{"formula": "Ba2Rh2Ir3B4", "sg": "Fmmm", "xc": "DFT (r2SCAN)", "bulk modulus [GPa]": 174}